Computed values

## rhombohedral CuMnCl3 (space group R-3)
r²SCAN+U+rVV10 results
volume: 20.9 Å3/atom

## RbCoO2 (space group P21/c)
r²SCAN linear response results
linear-response Curie–Weiss temperature ΘCW: -627 K

## ErRh2Zn (space group Fm-3m)
r2SCAN results
remark: 4f moments left out
net spin moment: 0.00 μB per atom

## cubic LiReOs2 (space group Fm-3m)
r2SCAN results
net spin moment: 0.00 μB per atom

## orthorhombic calcium lanthanum sulphide (space group Pbam)
r2SCAN results
energy relative to competing phases: 65 meV atom⁻¹

## tetragonal V3C (space group I-4)
r2SCAN results
spin polarization P of the electric current (P < 0 for minority spin): 0.0 %

## cubic K2HgNiF6 (space group Fm-3m)
r2SCAN results
formation energy per atom: -2.38 eV atom⁻¹

## PtGa2Br8 (space group C2/m)
r²SCAN+rVV10 results
computed Eg (direct): 2.19 eV